DFT results

| Formula | Space group | Method | Atomic volume [Å³ per atom] |
|---|---|---|---|
| SrPtZn | P6₃/mmc, No. 194 | r²SCAN | 23.5 |